| formula | space group | functional | result |
|---|---|---|---|
| Nb2NiRh3 | Cmmm | r2SCAN | volume 14.4 Å³/atom |
| La3Zn3Al8 | Immm | r2SCAN | width of hyperbolic range 0.00 eV; mean interband ε2 from 800 to 2500 nm 46 |